Simulation summary

crystal  symmetry  system  functional  remark  result
KUCuS3 (potassium uranium copper sulfide)  Cmcm, no. 63  +1.5% uniaxial strain along [001], other dimensions held  AM05  -  DOS near E_F (about ±0.4 eV) 1.025 states/eV per atom; spin polarisation of the electronic states near the Fermi level 97.74 %; largest single-site spin moment (m_max) 1.985 μ_B
Zn4O3Se  I-42m  -  RPA@r2SCAN  doubtful: it includes the strain energy of another functional's geometry  formation energy per atom -1.4 eV per atom
AuK2Rb2Br2Cl  P2/m, no. 10  -  DFT-HSE06  -  formation energy per atom -1.5 eV per atom
intermetallic Sc3Fe2Cu6Ni  R-3m, no. 166  -  PET-OMat-S (machine-learned potential)  without LO-TO splitting  top zone-centre optical mode 324 cm-1
La3YLu2O9 (lanthanum yttrium lutetium oxide)  P3m1, no. 156  +1.5% uniaxial strain along [0001], other dimensions held  DFT-HSE06  -  calculated direct band gap 5.555 eV; strain energy E_s 1.412 meV per atom; uniaxial tensile stress (negative in compression) 2.291 GPa
HfOI2  R3m, no. 160  at 1 GPa  rev-vdW-DF2  -  median photon energy of the optical transitions 4.526 eV
SrCaF4  P4/mmm  -1% biaxial strain in the (001) plane  PET-OMAD-S (machine-learned potential)  -  strain energy E_s 1.416 meV per atom; average of the two in-plane principal stresses (tension taken as positive) -1.581 GPa
Mn6Te5S  R3, no. 146  -0.8% uniaxial strain along [11-20]  DFT-HSE06  -  magnetic moment 0.0 μ_B/atom